Calculated properties

HSE06 predicts that VN (vanadium nitride) (P-62m) (lattice fixed to that of TiN) (remark: without LO-TO splitting) has a highest phonon wavenumber at q = 0 (without LO–TO splitting) of 653 cm⁻¹.

r²SCAN+D3(BJ) gives Au2SiSe3 (Cmc21) (on the lattice of Au2SiS3) (remark: without LO-TO splitting) a highest phonon wavenumber at q = 0 (without LO–TO splitting) of 459 cm⁻¹.

r2SCAN gives Pb3SnO (Pm-3m) (on the lattice of Ca3SnO) (remark: without LO-TO splitting) a highest phonon wavenumber at q = 0 (without LO–TO splitting) of 179 cm⁻¹.

PBEsol predicts that LaIrGa3 (I4mm) (remark: without LO-TO splitting) has a highest phonon wavenumber at q = 0 (without LO–TO splitting) of 234 cm⁻¹.